Computed values

Ga3NAsSb (#8), (010) slab, 5.7-Å-thick slab by r2SCAN+SOC -> calculated min. direct gap 0.969 eV